Computed values

According to r2SCAN with HSE06 band edges, interstitial Co in Al7BN8 (Cm) (an ordered alloy) (remark: a lower state may be missing) has a 0–0 transition energy for hole capture starting from charge state 0 of 2.59 eV, a reorganization energy for hole capture by the q = 0 defect of 0.80 eV, a mean phonon energy E_ph for capture of a hole by the 0 charge state of 100 meV, a lower bound on the electron–phonon coupling strength (Huang–Rhys S) for hole capture at defect charge 0 of 8.0, a classical energy barrier for hole capture by multiphonon emission at charge 0 of 1.00 eV and a 300 K emission peak width (FWHM) for capture of a VBM hole by the 0 charge state of 0.68 eV. At the r2SCAN+rVV10 level, the reaction Al-O + NH3 → Al-NH2 + H-O of one molecule with one Al-O bond in amorphous LaAlO3 (at one 1.78 Å bond picked for a low transition state, with the attacked Al bonded to 4 O, and the leaving O to 2 Al and 2 La at angles of 99°, 109° and 136° to the bond, in the product) (remark: a learned potential made the glass; other bonds change too) shows an Al–O distance for the scissile bond (attacked to departing atom) of 3.22 Å, a distance between the attacked Al and the N of the molecule of 1.94 Å, a separation between the incoming molecule's N and the transferred H of 2.48 Å and a distance between the leaving O and the transferred H of 0.98 Å. At the r2SCAN+rVV10 level, one Ga atom on suspended single-layer 1H-MoSe₂ containing one Mo vacancy (where it lands) (remark: this method missed its lab check) shows a d_⊥ from the sheet mid-plane of 0.00 Å. According to PBE0-D3(BJ) on r2SCAN+rVV10 geometries, one HCl molecule in normal-density amorphous SiO₂ generated by bond switching (at one cell's lowest site, centred 2.74 Å from the nearest atom of the undisturbed glass, closest contact H to O 1.74 Å) (remark: not checked against measurements; the glass is a bond-switching model) has an incorporation energy relative to the isolated gas species (negative if bound) of -0.35 eV. At the harmonic transition-state theory on r2SCAN+rVV10//rev-vdW-DF2 level, the reaction TiCpCl3* → TiCpCl2* + Cl* on Si/Ti-terminated C54-TiSi2(131) (axes a < b < c) (remark: the same calculation in rev-vdW-DF2 missed its lab check on barriers; the barrier may be too low, as DFT didn't follow the whole path; it probably has a faster way to split) shows a base-10 logarithm of the forward reaction rate constant in s⁻¹ at 200 °C of 12.3, a base-10 logarithm of the forward reaction rate constant in s⁻¹ at 300 °C of 12.3, a base-10 logarithm of the forward reaction rate constant in s⁻¹ at 400 °C of 12.3, a log10 of the reverse rate constant in s⁻¹ at 300 °C, per site at unit coverages of -1.7 and a base-10 logarithm of the reactive sticking coefficient at 300 °C of 0.0. According to binary-encounter-Bethe (BEB) theory on G0W0 levels//ωB97X-D3(BJ), gaseous TeMe(OtBu) (name: (tert-butoxo)(methyl)tellurium) (remark: not checked against measurements) has a total cross section for ionization by electron impact at 8 eV of 0.0915 Å², a total cross section for ionization by electron impact at 10 eV of 0.817 Å², a total cross section for ionization by electron impact at 12 eV of 1.82 Å², a total cross section for ionization by electron impact at 15 eV of 4.15 Å², a total cross section for ionization by electron impact at 20 eV of 9.16 Å² and a total cross section for ionization by electron impact at 30 eV of 16.1 Å². According to PBE0-D3(BJ)/SMD//B3LYP-D4, the Si–Si cleavage step in silicon wet etching by aqueous OH⁻ with N(CH₃)₄⁺ (cluster model SiH(OH)₂-SiH₃) (3 further explicit waters, etchant at 1 mol/L, its parts already together, associative path) (remark: this method missed its lab check; the change with temperature is unreliable; rough, as its top isn't a saddle) has a log₁₀(k_TST/s⁻¹) per bond (80 °C, [preassociated etchant] = 1 M) of 4.6. According to DFT (r2SCAN), an O atom (neighbours Zn at 2.00 Å (which has 4 O), In at 2.09 Å (4 O), Zn at 2.11 Å (4 O), In at 2.30 Å (6 O); 2.69 Å from the defect) at an O vacancy (charge +2; the missing O was bonded to 2 In and 2 Zn; nearest metals Zn at 2.1 Å, In at 2.2 Å, In at 2.3 Å, Zn at 2.4 Å and Zn at 3.2 Å) in amorphous In-Ga-Zn-O (In:Ga:Zn = 5:1:6) (remark: such values missed their lab check; a learned potential made the glass; the sign means little, as η is near 1) has a nuclear quadrupole coupling constant C_Q of ¹⁷O of 3.03 MHz and a quadrupolar asymmetry parameter η_Q of 0.89. According to ωB97M-V/SMD//B3LYP-D4 with 12 explicit outer waters plus a DLPNO-CCSD(T) correction found without them, [Sn(H₂O)₅]^2+ + NH₃ <=> [Sn(NH₃)(H₂O)₄]^2+ + H₂O (aqueous) (remark: the same calculation in ωB97M-V/SMD missed its lab check; the method's mean absolute error on like measurements is 2.3 log units) has a binding constant expressed as log10 K at 25 °C of 3.0. At the DD-r2SCAN level, a defect pair of Pt on a lattice site and S on a lattice site (Pt_{Si}–S_{Si}) in Si (silicon) (net spin 1 μB at charge +1 and 2 μB at charge 0) (remark: the spin is unsure; such barriers missed their lab check, and real ones can be far lower) shows a ΔE_b for e⁻ capture (Marcus), initial charge state +1 of 0.29 eV and a Marcus hole-capture barrier, q = 0 of 0.62 eV. At the rev-vdW-DF2//r2SCAN+rVV10 level, the reaction H(g) + SiH3* → SiH2* + H2(g) (abstraction by a radical) at a surface C atom on (110) surface of diamond covered with hydrogen except at the reaction site (a neighbouring C bears H, 1.07 nm² cell) (remark: r2SCAN+rVV10 missed its lab check on barriers; no saddle was found) shows an overall activation energy, largest rise from any state to a later one, with desorption included of 0.06 eV. At the HSE06 on r2SCAN geometries level, an O atom (bonded to 3 In at 2.08 to 2.26 Å) in a-In-Ga-O (cation ratio In:Ga = 3:1) (defect-free, quenched sample 8) (remark: such values missed their lab check; a learned potential made the glass) shows a nuclear quadrupole coupling constant C_Q of ¹⁷O of 4.70 MHz.